Compound; Symmetry; Theory; Result
La2IrPtZn4; Amm2; r²SCAN; "absorption cross section per unit volume of a small sphere in water from 400 to 700 nm 15 μm²/μm³; absorption cross section per unit volume of a small sphere in water from 700 to 1350 nm 6.0 μm²/μm³"
FeGeAsO; P4/nmm; r2SCAN+rVV10; volume per atom 19 Å³/atom
ScRhPtSn; F-43m; HSE; calculated bandgap 0.0 eV
CsCrN2; Fd-3m; r²SCAN; "minimum chromium–nitrogen bond distance d_min 1.77 Å; minimum cesium–nitrogen bond distance d_min 3.40 Å"
Fe3NiAs8; P2/m; r²SCAN; "intraband plasma frequency 2.53 eV; square root of the mean-square Fermi velocity 4.23 ×10⁵ m/s; resistivity–mean free path product (ρλ) 33.6 ×10⁻¹⁶ Ω m²; minimum plasma frequency 1.18 eV; maximum plasma frequency 3.97 eV; ρλ product along the best axis 13.8 ×10⁻¹⁶ Ω m²"
LaY7O12; I2_12_12_1; GW (G0W0 from r2SCAN); calculated bandgap 5.8 eV
Sr4Al6O12S; I-43m; GW (G0W0 from r2SCAN); calculated bandgap 5.7 eV
LaMg5; P6/mmm; r²SCAN; "absorption cross section per unit volume of a small sphere in water from 400 to 700 nm 18 μm²/μm³; absorption cross section per unit volume of a small sphere in water from 700 to 1350 nm 3.9 μm²/μm³"